Simulation summary

crystal	symmetry	case	method	result
monoclinic praseodymium orthoniobate	-	-	r2SCAN	elastic constant C$_{46}$ 9.1 GPa
Zr2AlSb3	P-4m2	-	r2SCAN	average interband dielectric loss factor ε″ over the 800–2500 nm band 17
K$_2$CaCdSb$_2$	P$\bar{4}$m2	-	r2SCAN+rVV10	m$_h$ (∥ ab) 0.57 m_0
Zr$_3$Au$_4$Sn$_4$	I$\bar{4}$2m	-	r2SCAN + SOC	VB spin splitting 8 meV; spin-splitting parameter α of the valence band 0.27 eV Å; conduction-electron spin splitting 33 meV; conduction band spin splitting parameter α$_c$ 0.29 eV Å
Ti$_4$Ni$_{15}$Al	P4/mmm	-	r2SCAN	bare plasma frequency ω$_{pl}$ 2.05 eV; rms electron group velocity at E$_F$ 2.50 ×10⁵ m/s; ρ$_{0λ}$ product 40.3 ×10⁻¹⁶ Ω m²; smallest intraband plasma frequency 1.44 eV; maximum Drude plasma frequency 2.30 eV; ρλ along the most favorable axis 32.7 ×10⁻¹⁶ Ω m²
YRh2Sn	I4/mmm	-	r2SCAN	unscreened free-carrier plasma energy ħω_p 4.59 eV; unscreened plasma energy (minimum over polarisation directions) 2.59 eV; position of the lowest plasmon resonance 13.84 eV; plasmonic FOM (−Re ε/Im ε) at 633 nm 0.05; opaque-surface solar absorptance α$_{sol}$ 45 %; fraction of daylight transmitted by a 10-nm-thick film 30 %
calcium wolframate (CaWO$_4$)	P2/c	-	HSE06	computed minimum direct energy gap 5.14 eV; computed band gap in the presence of spin-orbit coupling 4.95 eV; computed minimum direct band gap with spin-orbit coupling 5.12 eV
Y$_6$Cu$_2$Ag	Immm	-	r2SCAN	per-atom electron population of the occupied Y(4d) states 2.1; centroid of the occupied Y 4d PDOS (E$_F$ = 0) -1.27 eV; per-atom electron population of the occupied Cu(3d) states 9.7; centroid of the occupied Cu 3d PDOS (E$_F$ = 0) -3.42 eV; per-atom electron population of the occupied Ag(4d) states 9.7; centroid of the occupied Ag 4d PDOS (E$_F$ = 0) -5.00 eV
C$_2$H$_4$N$_4$O$_3$S	P2$_1$/c	-	r2SCAN+rVV10 shifted to the HSE06 gap	RI at 589 nm (vibration direction 23° from a) 1.49; n (E ∥ b, λ = 589 nm) 1.92; RI at 589 nm (35° from the c axis) 1.98
NH$_4$FeBP$_2$O$_8$(OH)	P2$_1$/c	-	r2SCAN+U shifted to the HSE06 gap	refractive index in the long-wavelength limit 1.63; high-frequency dielectric constant 2.67; n(589 nm) 1.66; static electronic birefringence 0.037; double refraction for 589 nm light 0.043; ν$_d$ 34
Mg$_6$CoSn$_2$	P$\bar{6}$2m	-	r2SCAN	Mg–Co nearest-neighbor distance 2.62 angstrom; Mg–Sn nearest-neighbor distance 3.06 angstrom
Ba$_2$PrSbO$_6$	R$\bar{3}$	-	r2SCAN	m$_h$ (∥ ab) 3.9 m_0; m$_h$* along c 3.9 m_0
Pb$_3$V$_4$O$_3$F$_{19}$	Cc	-	r2SCAN+U	computed band gap E$_g$ 1.48 eV
NiIrPt	P4mm	-	r2SCAN	PDOS(E$_F$) of nickel 3d orbitals per eV per atom of Ni 0.86; PDOS(E$_F$) of iridium 5d orbitals per eV per atom of Ir 0.71; PDOS(E$_F$) of platinum 5d orbitals per eV per atom of Pt 0.52
Na$_2$LaCeSe$_4$	P2/m	-	r2SCAN+rVV10	computed band gap E$_g$ 1.00 eV
YScZn17	R3m	-	r2SCAN	Y-site V$_{zz}$ 0.29 ×10²¹ V/m²; asymmetry parameter of the electric field gradient at Y 0.00; Sc-site V$_{zz}$ -0.19 ×10²¹ V/m²; asymmetry parameter of the electric field gradient at Sc 0.00; Sc quadrupolar coupling magnitude 1.02 MHz; maximum scandium nuclear quadrupole resonance (NQR) frequency 0.219 MHz
Ca$_2$Cu$_3$Al	P6$_3$/mmc	-	r2SCAN	Cu quadrupolar coupling magnitude 11.2 MHz; maximum copper nuclear quadrupole resonance (NQR) frequency 6.22 MHz
Ca2MgScSe4	P2/m	-	r2SCAN	average Ca Bader charge 1.45 e; average Mg Bader charge 1.69 e; average Sc Bader charge 1.66 e; average Se Bader charge -1.56 e
La3NiGa3Sn2	P-62m	-	r2SCAN	average volume of lanthanum atoms by Bader partitioning 23.8 Å^3; average volume of nickel atoms by Bader partitioning 17.8 Å^3; average volume of gallium atoms by Bader partitioning 22.0 Å^3; average volume of tin atoms by Bader partitioning 33.0 Å^3
FeTi5(PO4)6	P1	-	r2SCAN+U	bulk modulus B$_0$ 131 GPa
Tl$_3$(SeO$_4$)$_2$	R$\bar{3}$m	-	r2SCAN+rVV10	imaginary part of the interband dielectric function at 3 eV 0.29; imaginary part of the interband dielectric function at 5 eV 4.9
ZrRhP	Pnma	-	r2SCAN	average Zr Bader charge 1.67 e; average Rh Bader charge -0.61 e; average P Bader charge -1.06 e
YAgGa$_2$Al	I$\bar{4}$m2	-	r2SCAN	Ga quadrupolar coupling magnitude 2.25 MHz; maximum gallium nuclear quadrupole resonance (NQR) frequency 1.17 MHz; Al-site V$_{zz}$ -1.07 ×10²¹ V/m²; asymmetry parameter of the electric field gradient at Al 0.00; Al quadrupolar coupling magnitude 3.80 MHz; maximum aluminum nuclear quadrupole resonance (NQR) frequency 1.14 MHz
LaRuAl$_5$	P4/mmm	-	r2SCAN	La-site V$_{zz}$ -1.84 ×10²¹ V/m²; asymmetry parameter of the electric field gradient at La 0.00; La quadrupolar coupling magnitude 9.14 MHz; maximum lanthanum nuclear quadrupole resonance (NQR) frequency 1.96 MHz; Ru-site V$_{zz}$ -2.09 ×10²¹ V/m²; asymmetry parameter of the electric field gradient at Ru 0.00
CaMg$_7$Al$_5$	Imm2	-	r2SCAN	unscreened free-carrier plasma energy ħω_p 5.10 eV; unscreened plasma energy (minimum over polarisation directions) 4.32 eV; position of the lowest plasmon resonance 12.42 eV; plasmonic FOM (−Re ε/Im ε) at 633 nm 1.2; opaque-surface solar absorptance α$_{sol}$ 19 %; fraction of daylight transmitted by a 10-nm-thick film 17 %
Ba$_2$GeSbAs	P2$_1$/m	-	r2SCAN+rVV10	total DOS at the Fermi energy calculated with SOC 0.11 per eV per atom
Sr$_3$NiGa$_{10}$	Pmmm	-	r2SCAN	450 nm reflectance 52 %; 550 nm reflectance 53 %; 633 nm reflectance 53 %; 650 nm reflectance 52 %
Al$_2$AmCl$_8$	P2/c	-	r2SCAN+rVV10	average Al Bader charge 2.46 e; average Am Bader charge 1.58 e; average Cl Bader charge -0.81 e
Zr3Ti3CoSe2	P-62m	-	r2SCAN	modulus of rigidity (G) 79.5 GPa; tensile modulus 200 GPa; Poisson's ratio 0.26; ρ$_{calc}$ 6.77 g/cc; bulk modulus B 140 GPa; universal anisotropy index A^U 0.15
BiPd$_3$O$_6$	Cmmm	-	r2SCAN	lightness in the CIE L*a*b* color space 67; CIELAB a* (+ red, − green) -3; b* value 1; chroma C* 3
La$_3$Ge$_2$Si$_4$	C2/m	-	r2SCAN	per-atom electron population of the occupied La(5d) states 2.2; centroid of the occupied La 5d PDOS (E$_F$ = 0) -2.55 eV; per-atom electron population of the occupied La(4f) states 0.2; centroid of the occupied La 4f PDOS (E$_F$ = 0) -1.35 eV; per-atom electron population of the occupied Ge(4s) states 1.3; centroid of the occupied Ge 4s PDOS (E$_F$ = 0) -9.01 eV
ZrMn6Sn6	P6/mmm	119Sn Mössbauer spectrum	r2SCAN	average isomer shift relative to CaSnO$_3$ or SnO$_2$ 1.84 mm/s